Calculated properties

With r2SCAN, we obtain for cobalt diboride (space group Pmmn) a ρ of 5.77 g/cm3, an energy above the convex hull of competing phases of 144 meV atom⁻¹, an atomisation energy per atom of 5.72 eV/atom and a DOS(E_F) of 0.29 per eV per atom.
With r2SCAN, we obtain for Ti2VBC2 (space group Cmcm) a ρ of 5.09 g/cm3, an energy above the convex hull of competing phases of 36 meV atom⁻¹, an atomisation energy per atom of 6.83 eV/atom and a DOS(E_F) of 0.28 per eV per atom.